Computed values

clean, 2×1-reconstructed (001) face of silicon, band of the bend of SiH bonded to three Si (2 modes per cell) at the reacting site after the step Si2H6(g) → Si2H5* + H* (at the two atoms of one dimer (bare Si and bare Si)), lateral cell size 2.4 nm²
functional: DFT-PBEsol
remark: not checked against measurements; the product may have lower forms
out-of-plane IR intensity per cell: 0.1 km/mol

a-SiO2 terminated by OH at an areal density of 4.1 nm⁻², band of the O-H stretch of hydrogen-bonded OH bonded to Si (the lower in wavenumber of 2 such; one mode per cell) at the reacting site after the step O-H* + O-Hf(C5H5)(NMe2)2* → (O)2Hf(C5H5)(NMe2)* + HNMe2 (earlier: HfCp(NMe2)3 binds at O-H and loses NMe2 as HNMe2), lateral cell size 1.5 nm²
functional: rev-vdW-DF2
remark: not checked against measurements; one small patch, and a learned potential made the glass; the product may have lower forms
out-of-plane IR intensity per cell: 350 km/mol